Calculations on LaAu₆Ga₄ [P-6m2] with DFT-r2SCAN yield a ⟨q_Bader⟩(La) of 1.67 e, a ⟨q_Bader⟩(Au) of -0.64 e and a ⟨q_Bader⟩(Ga) of 0.54 e.